DFT results

RhCaSr$_{2}$S$_{6}$ (space group P2$_{1}$/c) by SCAN+rVV10 (remark: doubtful: it includes the strain energy of another functional's geometry) -> enthalpy of formation -1.50 eV atom⁻¹
SnSSe (space group Pccm) by rVV10 -> enthalpy of formation -0.28 eV atom⁻¹
In$_{2}$NiCu$_{4}$Ag (space group Pm) by GGA-PBEsol -> enthalpy of formation 0.00 eV atom⁻¹
In$_{4}$AgNi (space group P4/mmm) by SevenNet-l3i5 (machine-learned potential) -> enthalpy of formation -0.10 eV atom⁻¹